DFT results

We ran r²SCAN+SOC on CdZnS2 [R3m] and found that its V/N is 22 Å3/atom.
When hexagonal Ca-Y-Pd-Ga compound CaYPd<sub>4</sub>Ga<sub>2</sub> [P-6m2] is calculated with DFT-r2SCAN, the V/N is 19 Å3/atom.
We ran rMS-RPBEl on W6GeSi [Pm-3] and found that its electronic density of states near the Fermi level (within about 0.2 eV) is 0.440 states/eV per atom.
We ran PBEsol+DMFT on orthorhombic Rh-Pd-Ag compound RhPdAg<sub>4</sub> [Pmmm] and found that its max. long-lived d moment (PM state) is 0.295 μB, its largest instantaneous d-electron local moment is 1.191 μB and its quasiparticle mass renormalization is 1.356.
We ran DFT-PBEsol on Cd2Sn2S3Se [R3m] (on the lattice of Pb2Sn2S3Se) and found that its mean distance to the closest neighbouring atom is 2.734 Å and its mean Cd-site bond distance (CN = 6) is 2.892 Å.
We ran DFT-PBEsol on orthorhombic ordered Sr<sub>0.5</sub>Ca<sub>0.5</sub>TiO<sub>3</sub> [Imm2] (remark: without LO-TO splitting) and found that its top zone-centre optical mode is 815 cm^-1.
We ran DFT-r2SCAN on rhombohedral Y-Zn-Pt compound Y<sub>2</sub>ZnPt<sub>3</sub> [R-3m] and found that its C<sub>33</sub> is 258.7 GPa, its C<sub>44</sub> is 33.02 GPa, its Voigt-Reuss-Hill Poisson ratio ν<sub>VRH</sub> is 0.325, its isotropic aggregate V<sub>P</sub> is 4.290 km/s, its transverse wave speed c<sub>T</sub> in a polycrystalline solid is 2.184 km/s and its Θ<sub>D</sub> (elastic) is 276.1 K.
When monoclinic As<sub>2</sub>OSe<sub>2</sub> [P2<sub>1</sub>] is calculated with SevenNet-0+D3(BJ) (machine-learned potential), the bulk modulus B<sub>0</sub> is 25 GPa.